Calculated properties

hybrid DFT (HSE06) predicts that the Ag_{W} defect in 2H-tungsten(IV) selenide has a closest silver–selenium distance, charge state -2 of 2.56 Å and a magnitude of the Ag displacement from its lattice site for defect charge -2 of 0.41 Å.
DFT (LDA) predicts that SrSnO3 perovskite (monodomain (001) epilayer at 0 K, +1% equibiaxial strain, Pnma, pseudocubic a ≤ b, fixed-strain boundary conditions) (remark: not checked against measurements) has an average static dielectric constant of 16.5, a through-thickness static relative permittivity of 16.4, a zero-frequency relative permittivity along a of 16.5, a total (electronic + ionic) dielectric constant along b of 16.5 and a static dielectric constant along c of 16.4.
r2SCAN+rVV10 gives tetragonal (P42/nmc) ZrO2 with La on 12.5% of the cation sites and compensating vacancies on 3.12% of the O sites, with the dopants clustered on neighbouring sites (stress-free, Zr28La4O62 cell) (remark: not checked against measurements; the tetragonal cell is distorted, and is tetragonal only on average; the atoms moved further after the cell was relaxed, which leaves some stress) a mean electronic dielectric constant of 4.96.
transition-state theory on r2SCAN+rVV10 gives the reaction nPrCOOH → C4H7O* + O* + H* (in which further bonds part too; nPrCOOH = butanoic acid) on bare Mo(110) slab (1.12 nm² slab cell, gas phase at 10 Pa) (remark: this method missed its lab check on sticking probabilities) an Arrhenius activation energy of the reaction from the adsorbed state at 250 °C of 0.30 eV, a log₁₀ of the Arrhenius prefactor for the surface reaction starting from the adsorbed state, in s⁻¹, at 250 °C of 12.6, a log10 of the rate constant from the adsorbed state in s⁻¹ at 250 °C of 9.6 and a log10 of the reaction probability at 250 °C of 0.0.
DFT (r2SCAN) gives interstitial C at the coincidence interface of B20 CoSi(001) with Ti(0001) (one solute atom per 1.15 nm², matched at 6:15 surface cells, rotated by 0°, Ti strained by 3.4% and -0.5%) (remark: not checked against measurements; an idealized interface, with no sites tried inside the Ti; the partner has distorted; the host has moments that may be an artifact; the interface was relaxed in a higher electronic state) a ground-state-site segregation energy from an interstitial site in bulk CoSi (negative if energetically favourable) of -5.52 eV.
CCSD(T)//ωB97X-D3(BJ) predicts that the gas-phase dissociation RuF2(CO)2 → RuF(CO)2 + F (remark: not checked against measurements; a ground state's spin is unsure) has a 0 K bond dissociation energy of 3.30 eV.
HISS predicts that Sn on Zn's site with added H near the interface of amorphous Al2O3 on amorphous InGaZn4O7 (2.3 Å into the amorphous InGaZn4O7 from interface 1) (remark: one site in one model; not checked against measurements) has an energy required to remove the H atom to a free neutral atom at fixed defect charge +2 of 1.51 eV, an Eb(H) at EF = EV of a-InGaZn4O7 (vs. free H atom, Eb > 0 means bound) of 5.15 eV, a dissociation energy for release of a free H atom, EF at midgap of a-InGaZn4O7 of 3.46 eV and a detachment energy of hydrogen as a free atom when the Fermi level lies at the conduction band edge of amorphous InGaZn4O7 of 2.23 eV.
r2SCAN+rVV10 gives a free-standing GeO2(101) thin film (rutile, P42/mnm, 6 cation layers) (2×1 lateral supercell (A = 46 Å²), top and bottom surfaces each carrying 1 H2O) (remark: not checked against measurements) an interlayer spacing between cation layers 1 and 2 (numbered from the surface, averaged over both faces) of 2.386 Å, an interlayer spacing between cation layers 2 and 3 (numbered from the surface, averaged over both faces) of 2.418 Å and an interlayer spacing between cation layers 3 and 4 (numbered from the surface, averaged over both faces) of 2.404 Å.
harmonic transition-state theory on r2SCAN+rVV10//rev-vdW-DF2 predicts that the reaction Si3H8* → SiH3SiH2* + SiH3* on Si-terminated MnP-type RhSi(011) (axes b < a < c) (remark: the same calculation in rev-vdW-DF2 missed its lab check on barriers; it probably has a faster way to split; only an estimate, as no saddle converged) has a base-10 logarithm of the forward reaction rate constant in s⁻¹ at 200 °C of 4.1, a base-10 logarithm of the forward reaction rate constant in s⁻¹ at 300 °C of 5.9, a base-10 logarithm of the forward reaction rate constant in s⁻¹ at 400 °C of 7.1 and a log10 of the reaction probability per gas-surface collision at 300 °C of -1.4.
r2SCAN ΔSCF on HSE06 geometries gives an O atom (bonded to 3 Al at 1.77 to 1.94 Å; 2.7 Å into the amorphous Al2O3 from the interface) in a stack of Si(001) with an overlayer of Al2O3 (remark: atoms' shifts narrowly missed their lab check; one small model of the interface) an O 1s core-electron binding energy shift (ΔCEBE), with the a-Al2O3 interior average set to zero of -0.41 eV.
r2SCAN on r2SCAN+rVV10 geometries predicts that the reaction Si-CH3 + HCl → Si-Cl + CH4 of one molecule with one Si-CH3 bond in OSG (SiCOH) with one methyl group per Si atom (modeled as Si22C22O33H66) (a single typical 1.84 Å bond between the attacked Si (bound to 3 O, 1 C) and the leaving C (bound to 3 H, 1 Si, angles to the bond 109°, 112°, 112°)) (remark: the same calculation in r2SCAN+rVV10 missed its lab check on reaction energies; the glass is a bond-switching model) has a reaction energy ΔE (from the isolated molecule and bare glass, byproduct released as gas, negative if favorable) of -1.10 eV.
ωB97M-V/SMD//B3LYP-D4 gives the third transition state in the aqueous cleavage of the Si-Si bond of Si(SiH3)2(OH)-SiH3 (a cluster model of silicon) by NH2O⁻ (3 further explicit waters, etchant at 1 mol/L, associative path; at this point: H transfer) an IAO charge on the central Si atom of 1.01 e and a charge of the departing Si atom in the intrinsic atomic orbital basis of -0.04 e.
optB88-vdW//r2SCAN+rVV10 predicts that the reaction iPrOH → C3H7O* + H* (by C-H scission, on the surface's metal atoms; iPrOH = isopropanol) on bare TiN(100) (1.16 nm² cell) (remark: r2SCAN+rVV10 missed its lab check on barriers) has an apparent barrier (transition state vs. separated reactants) of 0.90 eV.
PBE0-D3(BJ)//ωB97X-D3(BJ) gives the gas-phase ion-pair formation e⁻ + MoO2Cl(NEtMe) → MoO2(NEtMe)⁺ + Cl⁻ + e⁻ (remark: not checked against measurements) an Eth (thermochemical, 0 K) of 8.70 eV.
DFT (r2SCAN) gives an In atom (bonded to 6 O; to 5 O without the defect; 3.79 Å from the defect) at an O vacancy (charge 0; the missing O was bonded to 1 In, 1 Ga and 1 Zn; nearest metals Ga at 1.5 Å, In at 1.7 Å, Zn at 2.3 Å, In at 3.2 Å and Zn at 3.4 Å) in amorphous In-Ga-Zn oxide (In:Ga:Zn = 4:2:3) (remark: not checked against measurements; a learned potential made the glass; with the core hole its sign may differ) an initial-state chemical shift of the In 1s binding energy from its mean in the defect-free film of 0.37 eV and a change in the atom's initial-state In 1s binding energy on introducing the defect of 0.19 eV.
r2SCAN with HSE06 band edges predicts that the B_{i} defect in ferroelectric lithium metatantalate [R3c] (remark: a lower state may be missing) has an E_ZPL (hole capture, initial charge -1) of 4.70 eV, a lattice relaxation energy for hole capture by the -1 charge state of 0.72 eV, a mean energy of the phonons coupled to hole capture by a centre of charge -1 of 87 meV, a lower-bound Huang-Rhys factor for capture of a hole by the defect with charge -1 of 8.3, a classical barrier for nonradiative hole capture in charge state -1 of 5.47 eV and a spectral width of the emission at T = 300 K (h⁺ capture, initial q = -1) of 0.61 eV.